Computed values

When a neutral Sb vacancy (4-fold site) in Ca2Rh4InSb3 (P-4m2) (30-atom cell) is calculated with hybrid DFT (HSE06), the near-Fermi-level density of states (DOS, window half-width ≈ 0.4 eV) is 0.446 states/eV per atom.
When the (010) surface of PtPdTe2Se2 (Pc) (13.0 Å film) is calculated with optPBE-vdW, the electron work function is 4.64 eV.
When the PtNi5 (1 1 0) surface (#123) (3.6 Å thick film) is calculated with MEAM (force field), the specific surface energy is 1.90 J/m2.
When a Hf substitutional on Hg in wurtzite-stannite Cu2HgSiS4 (1/4 substitution) is calculated with hybrid DFT (HSE06), the calculated widest band gap in the vicinity of the Fermi level is 1.081 eV and the calculated ε(lowest unoccupied) − ε(highest occupied) is 1.081 eV.
We ran DFT (r2SCAN) on SnHg3S4 (#121) and found that its conduction-band effective mass is 0.31 m_e.
When BaPd2Au (#166) is calculated with DFT (r2SCAN), the near-Fermi-level density of states (DOS, window half-width ≈ 0.2 eV) is 0.328 states/eV per atom and the mean Fermi velocity ⟨vF⟩ is 8.547 10⁵ m/s.
We ran SevenNet-0+D3(BJ) (machine-learned potential) on the (010) surface of MgSnPAs (Cc) (12.7 Å film) and found that its specific surface energy is 0.75 J/m2.
When Mo4SeS2Te5 (#8) is calculated with rev-vdW-DF2, the mean atomic volume is 23.0 Å^3/atom.